Computed values

r2SCAN run on HfN2Y (R-3m) finished: formation energy per atom = -2.00 eV/atom
r2SCAN run on CaPr2 (P63/mmc) finished: formation energy per atom = 0.02 eV/atom
r2SCAN+rVV10 run on BaNa2O2 (P-3m1) finished: formation energy per atom = -1.96 eV/atom
r2SCAN+rVV10 run on Ca2CdN2 (I4/mmm) finished: formation energy per atom = -0.73 eV/atom
r2SCAN0 run on rutile F2Zn finished: formation energy per atom = -2.73 eV/atom; vs experiment: formation enthalpy -736.4 kJ/mol (298 K)
r2SCAN run on Na2Pd3Sn5 (Pnma) finished: formation energy per atom = -0.40 eV/atom
r2SCAN run on Zn2SnSiN4 (Pmn21) finished: formation energy per atom = -0.50 eV/atom
r2SCAN+rVV10 run on NTi2Zn (Cmcm) finished: formation energy per atom = -1.22 eV/atom
r2SCAN+rVV10 run on TeO3 (R-3c) finished: formation energy per atom = -1.01 eV/atom; vs experiment: formation enthalpy -348 kJ/mol (298 K)
r2SCAN run on C2NbZr (C2/m) finished: formation energy per atom = -0.83 eV/atom
r2SCAN+rVV10 run on AuNaP (Cmce) finished: formation energy per atom = -0.39 eV/atom
r2SCAN run on Ti4CuO2 (Cmcm) finished: formation energy per atom = -1.66 eV/atom